First-principles data

Al2TiO5 (Pnnm) was studied in hybrid DFT (HSE06), where its theoretical band gap equals 5.67 eV.
Within r2SCAN+U, hexagonal Cu$_{3}$Pa$_{7}$O$_{19}$ (P6$_{3}$/m, #176) is found to have a theoretical band gap of 2.22 eV.
Ta3CrFe4Sb4 (P-43m) was studied in DFT (r2SCAN), where its theoretical band gap equals 0.00 eV.
Within hybrid DFT (HSE06), skutterudite Ge$_{3}$Ir$_{2}$Se$_{3}$ is found to have a theoretical band gap of 1.44 eV.
cubic Ag$_{3}$PSe$_{4}$ (P$\bar{4}$3m, #215) was studied in hybrid DFT (HSE06), where its theoretical band gap equals 0.35 eV.
cubic Mg$_{3}$GaO (Pm$\bar{3}$m, #221) was studied in DFT (PBEsol), where its theoretical band gap equals 0.00 eV.
Ba3LaAlGeO8 (P21) was studied in DFT (r2SCAN), where its theoretical band gap equals 4.77 eV.
cubic MgCd$_{7}$Te$_{8}$ (F$\bar{4}$3m, #216) was studied in DD-RSH-CAM with spin-orbit coupling, where its theoretical band gap equals 1.90 eV.
tetragonal Ag$_{2}$BeSnS$_{4}$ (I$\bar{4}$, #82) was studied in DFT (r2SCAN), where its theoretical band gap equals 1.41 eV.
Within hybrid DFT (HSE06), tetragonal Nd$_{2}$LuGa$_{5}$O$_{12}$ (I$\bar{4}$2d, #122) (remark: 4f levels left out) is found to have a theoretical band gap of 5.03 eV.
monoclinic MgAl$_{3}$SiN$_{5}$ (P2$_{1}$, #4) was studied in DD-r2SCANH, where its theoretical band gap equals 6.78 eV.
Within hybrid DFT (HSE06), tetragonal Cs$_{2}$SnGe (I$\bar{4}$c2, #120) is found to have a theoretical band gap of 1.32 eV.
Within hybrid DFT (HSE06), triclinic Sc(C$_{2}$H$_{3}$O$_{3}$N$_{2}$)(OH)F (P$\bar{1}$, #2) is found to have a theoretical band gap of 5.44 eV.
triclinic CsMg$_{6}$Al$_{5}$Te$_{14}$ (P1, #1) (start: r²SCAN) was studied in GW (G0W0@r2SCAN), where its theoretical band gap equals 3.69 eV.
rhombohedral InMoO$_{3}$ (R$\bar{3}$, #148) was studied in hybrid DFT (HSE06), where its theoretical band gap equals 1.98 eV.
Within r2SCAN+U, cubic ZnCoAl$_{4}$O$_{8}$ (F$\bar{4}$3m, #216) is found to have a theoretical band gap of 4.14 eV.